DFT results

crystal & functional & remark & activation energy relative to the separately adsorbed reactants [eV] \\
\hline
the reaction H2* + Cl* → HCl* + H* on Al-terminated D023-ZrAl3(110) & rev-vdW-DF2 & this method missed its lab check; DFT didn't follow the whole path & 1.49 \\
the reaction CHCHCCHO* + O* → CHCHCCO* + OH* on Ir(100) & rev-vdW-DF2 & this method missed its lab check & 1.47 \\
reaction MoH2Cp2* + H* → MoHCp2* + H2* on Mo(111) & optB88-vdW//rev-vdW-DF2 & the same calculation in rev-vdW-DF2 missed its lab check; an adsorbate's ring lies on the surface, and has nearly left its metal; the barrier may be far too high, as the path may not begin at the reactant's lowest pose & 2.76 \\